First-principles data

Within r2SCAN+rVV10, the cubic NdPt2 (111)/rhombohedral PtCoO2 (0001) interface is found to have a work of separation per unit area of 5.23 J/m², a smallest cross-interface atomic separation of 2.69 angstrom and a contact potential V_c of -1.66 eV. R-3m GeSb2Te4(0001) on P63/mmc SrIn2P2(0001) was studied in r2SCAN+rVV10, where its smallest cross-interface atomic separation equals 3.23 angstrom and its interface dipole Δ equals -0.0452 eV. the WS2/PtTeS vdW heterojunction was studied in r2SCAN+rVV10 with HSE06 band edges, where its conduction band offset E_c(top layer) − E_c(bottom layer) equals 1.42 eV. a hexagonal TaS2 (0001)/tetragonal Ba3In2O6 (001) stack was studied in r2SCAN+rVV10 with HSE06 band edges (remark: this method failed a lab check: a barrier's change between two metals on one substrate), where its n-type SBH equals 1.59 eV and its p-type SBH equals 0.524 eV. the cubic TiNiSn (100)/tetragonal ThOTe (001) interface was studied in r2SCAN+rVV10, where its work of separation per unit area equals 1.77 J/m², its smallest cross-interface atomic separation equals 2.52 angstrom and its interface dipole Δ equals -0.640 eV. SiO2 (101) (I-42d) grown on rhombohedral Ga2O3 (0001) was studied in r2SCAN+rVV10 with HSE06 band edges, where its valence band offset E_v(film) − E_v(substrate) equals -0.0478 eV and its conduction band offset E_c(film) − E_c(substrate) equals 3.14 eV. Measurements on the interface of SiO2 with Ga2O3 find a valence band offset of 1.2 eV (Ga2O3's edge is the higher, single crystal, SiO2 by ALD, XPS Kraut method). Measurements on the interface of SiO2 with Ga2O3 (β) find a conduction band offset of 3.1 eV (SiO2's edge is the higher, (010) face, SiO2 by plasma CVD). the Cu2WS4/WSe2 vdW heterojunction was studied in r2SCAN+rVV10 with HSE06 band edges, where its conduction band offset E_c(top layer) − E_c(bottom layer) equals -0.315 eV. Within r2SCAN with HSE06 band edges, the MnSi/a-ZrO2 interface (remark: a learned potential made the glass; doubtful) is found to have a p-type SBH of 3.84 eV.